DFT results

Crystal  Space group  Functional  Electron-phonon resistivity at 300 K [uOhm cm]
rhombohedral Ti2Be2C3  No. 166  DFT-r2SCAN  12.8
Sc6GeSe5  C2/m  DFT-r2SCAN  29.6